Formula, Space group, System, Functional, Remark, Result
Cu₃AuIn₈, P422, -, r2SCAN meta-GGA, -, mass density 8.949 g/cm3; average nearest-neighbour interatomic distance 2.768 Å; cell parameter a 6.699 Å; lattice parameter c 5.401 Å; avg. distance from Au to its 10 NNs 2.869 Å; avg. distance from Cu to its 10 NNs 2.811 Å
VTeSe₄, C2/m, "substitutional polonium impurity at the tellurium site (Po_Te), 1/6 substitution", r2SCAN meta-GGA, doubtful: it includes the strain energy of another functional's geometry, substitution energy -0.04 eV
Nb₁₀Si₆C, P3̄1m, -, optB88-vdW, -, density of states within about 0.4 eV of the Fermi energy 0.487 states/eV per atom
AlGeSe, C2/m, -, PET-OMat-S+D3(BJ) (machine-learned potential), -, atomic volume 24.0 Å³/atom